DFT results

formula	case	theory	net spin magnetic moment per cell [Bohr magnetons]	largest single-site spin moment (m_max) [Bohr magnetons]
zircon-type VYO4	K_Y, 1 of 6 replaced	HLE17	2	0.257